| Compound | System | Method | Remark | κ_lat at 300 K with boundary scattering (L = 20 nm) [W m⁻¹ K⁻¹] | κ_lat at 300 K with boundary scattering (L = 100 nm) [W m⁻¹ K⁻¹] | κ_lat at 300 K with boundary scattering (L = 1000 nm) [W m⁻¹ K⁻¹] |
|---|---|---|---|---|---|---|
| argutite (GeO2) | V_O, neutral, 1e20 defects/cm³, averaged over directions | PBEsol (partly with r²SCAN force constants) + T-matrix and Boltzmann transport | the same calculation in r2SCAN missed its lab check; a lower structure may have been missed; this charge state may not be the stable one | 11.7 | 18.3 | 25.1 |